diamond cubic Si, point defect Fe_i, charge +1, 3 unpaired electrons by r2SCAN (remark: rough, as its electronic state depends on the k-points) => distance from Fe to Si (the 8th to 10th nearest Si) 2.79 Å, stretching force constant between Fe and Si (the 8th to 10th nearest Si) 1.0 eV/Å²